According to HISS, In₃CuN₂S₂ (P-4m2, #115) has a computed smallest direct gap of 0.548 eV.
According to DFT-HSE06, AlHg₂KS₄ (I222, #23) (1 GPa) has a computed smallest direct gap of 2.928 eV.